formula; case; method; lowest Wiberg bond order from Y to the ligand's phenolic O; highest Wiberg bond order from Y to the ligand's phenolic O; lowest Y–H2O bond order (Wiberg); WBI_max(Y–OH₂)
[Y(C6H4O2)2(H2O)4]⁻ dissolved in water; "square antiprismatic, singlet, ligand bound by 4 phenolic O; ligand, in any protonation state: catecholate"; ωB97M-V/SMD//B3LYP-D4 with no outer waters; 0.40; 0.49; 0.22; 0.27